HSE gives Pd8Te in I4/mmm (-2% uniaxial strain along [001]) a mean density of states in a window of roughly ±0.2 eV centred on EF of 0.636 states/eV per atom, an elastic strain energy of 1.327 meV/atom and a uniaxial stress (tension positive) of -1.161 GPa.

HSE gives Cs2TiSe3 in Cmcm (on the lattice of Cs2ZrSe3) an average nearest-neighbor distance ⟨dNN⟩ of 2.866 angstrom and an average Ti-site bond length (5 nearest neighbors) of 2.520 angstrom.

HSE predicts that Co2ZnSn in Fm-3m has a computed Eg of 0.00 eV.

GGA-PBEsol predicts that Zn4SSe2Te in I-42m (-2% uniaxial strain along [001]) has an elastic strain energy of 1.353 meV/atom and a uniaxial stress (tension positive) of -0.928 GPa.

EAM (force field) gives Ta4Mo in R-3m (+1.5% uniaxial strain along [11-20]) (remark: without LO-TO splitting) a maximum zone-center phonon frequency (no LO-TO splitting) of 186 1/cm.

Experiment gives unstrained Ni3Al (Pm-3m) a saturation moment per atom of 0.0563 μB (magnetization measurement). WC predicts that γ′-Ni3Al in Pm-3m (+3.6% biaxial strain in the (110) plane) (remark: doubtful: the smearing may have much effect on the result) has a net spin moment of 0.16 μ_B/atom.

MS0 gives HfSn2C3 in P3m1 a cell volume per atom of 16.1 A^3/atom.

r²SCAN predicts that AlIn3P2AsSb in P1 (+1% uniaxial strain along [010]) has a cell volume per atom of 27.1 A^3/atom.

r²SCAN predicts that PdRhIn2 in Fm-3m has an elastic constant C44 of 71.17 GPa and a polycrystalline Poisson's ratio ν (Hill average) of 0.411.

MACE-MPA-0 (machine-learned potential) predicts that hexagonal-diamond Ge in P63/mmc (+1% uniaxial strain along [1-100]) has a lowest zone-center optical phonon frequency (negative if imaginary) of 75.78 1/cm.

r²SCAN predicts that In2Ga2PSb3 in P3m1 (+0.8% uniaxial strain along [0001]) has a cell volume per atom of 29.9 A^3/atom.

Measurements on Ga0.8Al0.2As (alloy, F-43m) find a band gap of 1.76 eV (film, low temperature, -400 mV bias, photocurrent onset). HSE predicts that ordered Ga0.8Al0.2As in I-4m2 has a computed lowest direct bandgap of 1.543 eV.